Formula & System & Theory & Remark & Lower bound on log10(r$_{uptake}$ on Cu(111) / r$_{uptake}$ on HfO$_{2}$) at 350 °C & Maximum log10 ratio of uptake rates, Cu(111) over HfO$_{2}$, at 350 °C (upper bound) \\
\hline
bare Cu(111) versus amorphous HfO2 with 6.7 OH per nm² & initial uptake of tetrakis(tert-butoxo)hafnium after the inhibitor pyridine (100 Pa; a layer with a one-molecule gap in each cell wherever it stays), precursor at 10 Pa & transition-state theory on r2SCAN+rVV10 (no better than guessing on published processes) & this method missed its lab check on sticking probabilities; first steps on ideal surfaces, not a film's selectivity; one patch of a glass that a learned potential made; the limits are for a further step that takes 1 s or no time; this approach missed its lab check on selectivity; uptake on Cu(111) is rough & -3.9 & -0.2 \\